First-principles data

ordered Rb₀.₅K₁.₅NaBi (P3m1, #156) / r2SCAN+rVV10 / calculated band gap: 0.35 eV
Ca₃IrIn₃Sn₂ (P6̄2m, #189) / HSE06 hybrid DFT / calculated band gap: 0.00 eV
α-cobalt sulfate / HSE06 hybrid DFT / calculated band gap: 4.86 eV
Ba₂PrWO₆ (C2/m, #12) / HSE06 hybrid DFT (remark: 4f levels left out) / calculated band gap: 0.89 eV
LiAcAgGe2 (I-4m2) / r2SCAN meta-GGA / calculated band gap: 0.00 eV
Cu₁₅Nb₂V₃S₂₀ (P4̄2m, #111) / HSE06 hybrid DFT / calculated band gap: 2.06 eV
ordered In₀.₅Al₀.₅F₃ (R3̄, #148) / HSE06 hybrid DFT / calculated band gap: 7.74 eV
gadolinium iron borate (GdFe₃(BO₃)₄) (P3₁21, #152) / r2SCAN+U / calculated band gap: 2.68 eV
Cs₃LaPu₂S₆ (C2/m, #12) / HSE06 hybrid DFT / calculated band gap: 2.00 eV
Li₃NpTi₂S₆ (P1̄, #2) / HSE06 hybrid DFT / calculated band gap: 0.74 eV
Bi₂FeGaO₆ (Cm, #8) / r2SCAN+U / calculated band gap: 2.47 eV
RbK₄Pu₃O₁₂ (Im3̄m, #229) / HSE06 hybrid DFT / calculated band gap: 2.23 eV
C₁₀H₁₆N₄O₇Zn (P1̄, #2) / HSE06 hybrid DFT / calculated band gap: 4.69 eV
FeTa2S6 (Cm) / HSE06 hybrid DFT / calculated band gap: 1.88 eV
loellingite iron diarsenide / GW (G0W0 from r2SCAN) / calculated band gap: 0.49 eV [experiment: band gap 0.2 eV (marcasite/loellingite type, 300 to 550 K, thermal gap, from slope Eg/2kT, resistivity vs temperature)]
CuAuSeS₃ (P2₁/m, #11) / HSE06 hybrid DFT / calculated band gap: 1.00 eV
RbAlSiO₄ (Pna2₁, #33) / HSE06 hybrid DFT / calculated band gap: 6.25 eV
BaCrS2 (P4/nmm) / HSE06 hybrid DFT / calculated band gap: 1.14 eV
C11H11BrN2O2 (P21) / HSE06 hybrid DFT / calculated band gap: 2.44 eV
K3RhO3 (P-1) / r2SCAN meta-GGA / calculated band gap: 1.11 eV
Rb₂Tl₃NpO₆ (C2/m, #12) / r2SCAN meta-GGA / calculated band gap: 0.94 eV
Y2ZnTiO6 (R3) / HSE06 hybrid DFT / calculated band gap: 5.14 eV
Hf2MnRh (P4/mmm) / r2SCAN meta-GGA / calculated band gap: 0.00 eV
PdCrS₂ (P6₃/mmc, #194) / HSE06 hybrid DFT / calculated band gap: 0.00 eV